Calculated properties

When the band of the antisymmetric Hf-O stretch of OH bonded to Hf (one mode per cell) at the reacting site before the step Hf-O-H* + Ti(OMe)4 → Hf-O-Ti(OMe)3* + MeOH (earlier: HfCl4 binds at O-H and loses Cl as HCl, then H2O replaces the grafted group's Cl with OH, releasing HCl (three times)) on α-cristobalite SiO2(101) with 4.9 single silanols per nm² (1.6 nm² cell) is calculated with PBEsol (remark: such values missed their lab check in r2SCAN+rVV10; less sure, as it couples to atoms that were held), the wave number (harmonic) is 530 cm^-1.